Calculations on OsWTa2 in P4/mmm with DFT-PBEsol yield a resistivity at 300 K of a square wire 8 nm wide of 29.0 μΩ cm.

Calculations on RhCuAl2 in P4/mmm with DFT-PBEsol yield a resistivity at 300 K of a square wire 8 nm wide of 18.5 μΩ cm.

Calculations on Rh4Tc in R-3m with DFT-PBEsol yield a resistivity at 300 K of a square wire 8 nm wide of 10.9 μΩ cm.

With DFT-PBEsol, we obtain for La2Ge2S in R-3m a resistivity at 300 K of a square wire 8 nm wide of 54.7 μΩ cm.

With DFT-PBEsol, we obtain for Ti2AlN in P63/mmc a resistivity at 300 K of a square wire 8 nm wide of 30.4 μΩ cm.

With DFT-PBEsol, we obtain for PtBaC3 in P6/mmm a resistivity at 300 K of a square wire 8 nm wide of 16.2 μΩ cm.

With DFT-PBEsol, we obtain for ZnAuCuPd in Pmmm a resistivity at 300 K of a square wire 8 nm wide of 18.0 μΩ cm.

With DFT-PBEsol, we obtain for Ru5B7 in P-6m2 a resistivity at 300 K of a square wire 8 nm wide of 11.3 μΩ cm.